Within DFT-PBEsol, Pd substituting for Ni in Y2PtNiC in P4/mmm (1 in 6) is found to have a density of states within about 0.4 eV of the Fermi energy of 0.499 states/eV per atom.